We ran HSE06 on r2SCAN geometries on a Zn atom (bonded to 4 O; 3.94 Å from the defect) at an O vacancy (charge 0; the missing O was bonded to 2 In and 1 Zn; nearest metals Zn at 1.7 Å, In at 1.9 Å, In at 2.4 Å, Zn at 2.9 Å and Zn at 3.1 Å) in a-InGaZnO₄ (cooling rate 270 K/ps) (remark: such values missed their lab check; a learned potential made the glass) and found that its quadrupole coupling C_Q of ⁶⁷Zn is -15.0 MHz. When Os incorporated on the Si sublattice (Os_Si) in alpha-quartz SiO₂ in P3₂21 (spin state with total moment 2 μB for defect charge +2 and 1 μB for defect charge +1) is calculated with HISS (remark: the spin is unsure), the mass-weighted displacement ΔQ between the charge states (+2/+1) is 3.46 amu^½ Å and the largest displacement of an atom between the charge states (+2/+1) is 0.36 Å. When In(CF₃)₃(g) dissociating to In(CF₃)₂(g) and CF₃(g) is calculated with ωB97M-V//ωB97X-D3(BJ) (remark: not checked against measurements), the bond dissociation energy at 0 K is 2.54 eV. When Al(CH₃)F(a) → Al(CH₃)(a) + F(a) on the Mo(321) facet is calculated with optB88-vdW//rev-vdW-DF2 (remark: this method puts whole depositions too far uphill), the reaction energy (each species adsorbed separately) is -0.29 eV. When the etch step *OH + *OH → *O + H2O(g) (H2O forming from OH and a neighbouring OH; once the site has reacted with 2 HBr) on bare a-HfO₂ (1.19 nm² surface cell) is calculated with RPBE//r2SCAN+rVV10 (remark: not checked against measurements; one patch of a glass that a learned potential made; the initial surface may have a lower form), the reaction energy (to the separated products) is 1.11 eV and the reaction energy (to the adsorbed products, before desorption) is 0.42 eV. We ran r2SCAN on HSE06 geometries on N incorporated on the O sublattice (N_O) in α-Al₂O₃ (charge 0, spin 1/2, about C2 symmetry, nucleus: O with 4 Al at 1.85 to 1.98 Å, 2.73 Å from the atom with the most spin, mean of 2 alike) (remark: in a test radical the isotropic part was over 25% off the all-electron value) and found that its isotropic ¹⁷O hyperfine coupling a is -2.47 MHz and its axial ¹⁷O hyperfine coupling b (A∥ = a + 2b) is -2.66 MHz. We ran r2SCAN+rVV10 on an anatase cell of 8 TiO₂ units with 1 Er and 1 Ta occupying Ti positions (minimum-energy configuration among those examined, symmetry P1, at zero applied stress) (remark: not checked against measurements) and found that its largest displacement of O from its ideal site is 0.48 Å. We ran r2SCAN+rVV10 in VASP on ZrCp(NMe2)3 adsorbed on 4H-SiC(0001), with one OH on each top Si atom (intact molecule, surface coverage 1.02 nm^-2) (remark: not checked against measurements; an idealized termination) and found that its adsorption energy (negative if bound) is -0.85 eV.